Calculated properties

[MS1] YInI6 (space group C2) (remark: doubtful): electron band mass = 0.84 mₑ
[LDA] Cd2Zn4S3Se3 (space group #6), point defect Cl(Se) (site 2 of 3), 1/6 substitution (remark: doubtful: it includes the strain energy of another functional's geometry): substitution energy = 0.5 eV
[MS0] TiAlN (space group #119), point defect V(Ti) (q = 0), supercell size: 30 atoms, reference: pure elements (remark: doubtful: it includes the strain energy of another functional's geometry): E_form = 1.7 eV
[LDA] YRhIn (space group P-62m), (10-10) surface, 19.2 Å film: density of electronic states g(E) within roughly 0.2 eV on either side of the Fermi level = 0.636 states/eV per atom
[PET-OMat-S (machine-learned potential)] ScPtCu (space group #107): cell volume per atom = 16 Å³ per atom
[r2SCAN] rock-salt lead(II) selenide (space group #225), point defect Ti(Pb), 1/16 substitution: cell length a = 6.136 Å, ⟨d⟩ from the doped site to its 6 NNs = 2.791 Å, atomic volume change ΔΩ/Ω0 = -2.202 %
[PBEsol] MgZn2(001) surface (space group #15), slab thickness = 12.1 Å: E_vac − EF = 3.8 eV
[PBEsol+DMFT] ScIn2CrO6 (space group #146), point defect Sn(In) (site 2 of 2), 1/8 substitution: largest lasting magnetic moment of any d shell in the paramagnetic regime = 2.932 μ_B, max. d-shell μ_inst = 3.060 μ_B
[GAM] BaSr2CaS4 (space group #65): longitudinal sound velocity vl (polycrystalline) = 4.993 km s⁻¹, aggregate shear-wave velocity VS = 2.946 km s⁻¹, Debye characteristic temperature from elastic data = 318.3 K
[GW (G₀W₀@HSE06)] CuAu-ordered copper indium disulfide: theoretical widest DOS gap near the Fermi level EF = 0.753 eV, theoretical HOMO-LUMO gap = 0.753 eV; vs experiment: CuInS2 (tetragonal, I-42d): band gap 1.5 eV (direct)
[optB86b-vdW] SrPbSe2 (space group #123), point defect In(Pb), 1/8 substitution (remark: doubtful): M_tot per cell = 0.463 μ_B, largest single-site spin moment (m_max) = 0.100 μ_B
[BEEF-vdW] TaMoO4(100) surface (space group #65), slab thickness = 3.5 Å (remark: doubtful: it includes the strain energy of another functional's geometry): γ_surf = 1.1 J/m²
[HSE06] Ta3VN4 (space group P-6m2), neutral Ta-on-V antisite, 32-atom cell: theoretical HOMO-LUMO gap = 0.000 eV
[PBEsol] Ge3Si7C2 (space group Cm), neutral Si vacancy (site 4 of 7), 36-atom cell: density of electronic states g(E) within roughly 0.4 eV on either side of the Fermi level = 0.182 states/eV per atom
[HSE06] ordered CdS0.5Te0.5 (space group #26): theoretical band gap = 1.5 eV
[HSE06] RuCo4Ni (space group Amm2), (110) surface, 4.3 Å film (remark: doubtful: it includes the strain energy of another functional's geometry): γ_surf = 1.8 J/m²
[PBEsol] Ti2CoCu (space group P4mm): cell volume per atom = 13 Å³ per atom
[HSE06] Ba2SnBi2 (space group #127), point defect V(Ba) (q = 0), 30-atom simulation cell: density of electronic states g(E) within roughly 0.4 eV on either side of the Fermi level = 0.379 states/eV per atom
[PBEsol] rhombohedral lanthanum orthoferrite: net magnetization = 0.6 μ_B/atom; vs experiment: LaFeO3 (orthorhombic perovskite, Pnma): saturation moment per atom 0.0088 μB (single crystal, in a saturating field, weak ferromagnetic moment of canted antiferromagnet)
[PBEsol] zinc-blende beryllia(110) surface, slab thickness = 10.8 Å: E_vac − E_CBM = 1.4 eV; vs experiment: BeO (P63mc): electron affinity 1.5 eV
[HSE06] CaMg2MnSe4 (space group #69), point defect Bi(Se) (next to 1 Ca, 4 Mg and 1 Mn), 1/16 substitution (remark: doubtful: it includes the strain energy of another functional's geometry): substitution energy = 3.6 eV
[SevenNet-l3i5 (machine-learned potential)] Ni2CuAl2 (space group #156): bulk modulus = 143 GPa
[r2SCAN] γ-TiAl (space group P4/mmm), neutral Al vacancy, 32-atom cell, Al-rich: E_form = 3.0 eV
[PBEsol+SOC] Rb2NaHoF6 (space group I4/m) (remark: doubtful): largest single-site spin moment (m_max) = 3.748 μ_B, maximum magnitude of the site-projected orbital moment = 3.047 μ_B